First-principles data

HSE06 predicts that NiPt (P4/mmm) (on the lattice of RuPt) has a lowest optical-branch frequency at the BZ center (negative for an imaginary mode) of 130.8 1/cm.
PBEsol gives Ga4AlP4As (Imm2) (+0.8% biaxial strain parallel to (010)) (remark: without LO-TO splitting) a top zone-centre optical mode of 443 1/cm.
evGW0@r2SCAN gives ordered In1.5Al0.5O3 (P-6m2) a computed minimum vertical band gap of 3.324 eV.
PBEsol gives ordered Ba0.25Ca0.75Se (P6_3/mmc) (remark: without LO-TO splitting) a top zone-centre optical mode of 249 1/cm.
r2SCAN+D3(BJ) predicts that Ir2CuGa (Fm-3m) (in the unit cell of Ir2CuAl) has a DOS near EF (about ±0.2 eV) of 0.887 states/eV per atom and an average band velocity magnitude at EF of 4.139 10⁵ m/s.
rVV10 predicts that PtS2Cl6 (P-1) (P = 8 GPa) has a V/N of 20 A^3/atom.
PBEsol predicts that Na2ScInI4Br2 (P-1) has a lowest optical-branch frequency at the BZ center (negative for an imaginary mode) of 32.00 1/cm, an orientationally averaged electronic relative permittivity εr,∞ of 4.858 and an isotropically averaged refractive index n(λ → ∞) of 2.204.
PBEsol gives Au3Hg2In3Te8 (P-4) (in the unit cell of Ag3Hg2In3Te8) (remark: without LO-TO splitting) a top zone-centre optical mode of 161 1/cm.
HSE06 predicts that BaInO6I (P312) has a computed electronic band gap of 4.2 eV.
HSE06 predicts that KBeAs (P-6m2) has an elastic stiffness c13 of 6.49 GPa, an elastic stiffness c33 of 69.06 GPa, an elastic stiffness c44 of 17.91 GPa, a Poisson's ratio νH in the Hill approximation of 0.199, a vL (polycrystal) of 5.337 km s⁻¹ and a polycrystalline transverse sound velocity of 3.272 km s⁻¹.
r2SCAN gives NiAs-type TiAs (P63/mmc) (+4.5% shear strain between [11-20] and [1-100]) a mean nearest-neighbor separation of 2.589 Å, a shortest Ti nearest-neighbour distance of 2.589 Å and a largest Ti–ligand distance in the first coordination shell of 2.616 Å.
PBEsol+DMFT gives Fe6BSi2 (P-62m) a maximum dynamically screened moment of a d shell in the paramagnetic state of 1.529 μ_B, a largest instantaneous d-shell magnetic moment of 2.144 μ_B and an effective mass enhancement of 3.453.
MACE-MPA-0 (machine-learned potential) gives NiB4 (R-3m) (+1% biaxial strain parallel to (0001)) a V/N of 7 A^3/atom.
MACE-MPA-0 (machine-learned potential) gives Zr3AgZn2 (P4mm) a ΔHf of -0.2 eV atom⁻¹.
HSE06 predicts that Ti2N2O (Cmc2_1) has a computed minimum vertical band gap of 3.313 eV.
evGW0@r2SCAN predicts that CaGa2P2O7 (R32) (in the unit cell of CaGa2As2O7) has a computed minimum vertical band gap of 6.011 eV.
rVV10 predicts that InGeCrF6 (P3) (under uniaxial strain of +0.75% in the [11-20] direction) has a net spin moment of 0.3 μB per atom.
BEEF-vdW predicts that Ti3S2Te4 (P3m1) (P = 2 GPa) has a V/N of 24 A^3/atom.
TM predicts that MnCoP4 (P2/m) (on the lattice of MnRuP4) has a DOS near EF (about ±0.2 eV) of 0.243 states/eV per atom, a spin polarization ratio near the Fermi energy of -51.95 % and a maximum spin magnetic moment on a single atom of 0.687 μ_B.
LDA predicts that RbY2TlS4 (P-6m2) has a V/N of 25 A^3/atom.
r2SCAN predicts that BaLaAu4 (Cmmm) has a V/N of 26 A^3/atom.
PBEsol predicts that MgTaCu2 (P4/mmm) has a computed electronic band gap of 0.0 eV.
PBEsol predicts that Hf2TiN (Immm) has a DOS near EF (about ±0.2 eV) of 0.602 states/eV per atom, an average band velocity magnitude at EF of 3.350 10⁵ m/s, a GH of 85.09 GPa, a Young's modulus (Voigt–Reuss–Hill average) of 217.9 GPa, a Poisson's ratio νH in the Hill approximation of 0.280 and a vL (polycrystal) of 5.046 km s⁻¹.
PBEsol gives Ag2CdGeTe2Se2 (C2) a GH of 14.30 GPa, a Young's modulus (Voigt–Reuss–Hill average) of 38.97 GPa, a largest normal-mode wavenumber at the simulation cell's Brillouin-zone center of 248.1 1/cm, an energy of mixing ΔE_mix (reference states: Ag2CdGeTe4 and Ag2CdGeSe4, both in space group I-42m) of 4.956 meV per atom, a Poisson's ratio νH in the Hill approximation of 0.363 and a vL (polycrystal) of 3.334 km s⁻¹.
HSE06 predicts that YCrO3 (R-3c) (remark: not the ground state) has a ΔHf of -3.0 eV atom⁻¹.
r2SCAN predicts that PdCoIn2 (Fm-3m) has a ΔHf of -0.2 eV atom⁻¹.
HSE06 gives Ga2AlN2P (Imm2) a computed electronic band gap of 1.1 eV.
PBEsol predicts that CaMoN2 (P6_3/mmc) (remark: doubtful: the gap is so narrow that the bands may be crossed or inverted) has a computed minimum vertical band gap of 0.966 eV.
r2SCAN predicts that ScZrW4 (F-43m) (-2.25% biaxial strain in the (111) plane) (remark: without LO-TO splitting) has a top zone-centre optical mode of 268 1/cm.
SCAN+rVV10 predicts that In5AlAs2Sb4 (P3m1) has a computed electronic band gap of 0.0 eV.
MS-PBEl gives full-Heusler ZrRu2Sn (-0.5% biaxial strain parallel to (001)) an energy difference ΔE with respect to the unstrained lattice of 1.181 meV per atom and an average in-plane stress (tensile positive) of -2.015 GPa.
EV93 gives CaZn5Te6 (P3m1) an effective mass of electrons of 0.15 m_0.